DFT results

Calculations on Gd-doped antipolar orthorhombic Pbca ZrO₂ with 6.25% Gd on the cation sites and 1.56% charge-compensating O vacancies on the O sites (clamped to the polar phase's (001) plane at -2% biaxial strain, in its own lowest orientation, one quasi-random Zr30Gd2O63 cell) with r²SCAN+rVV10 yield an effective coordination number of Gd of 6.4, a mean bond length of Gd of 2.293 Å, an effective coordination number of Zr of 6.7, a mean bond length of Zr of 2.147 Å, an effective coordination number of O of 3.4 and a mean bond length of O of 2.150 Å.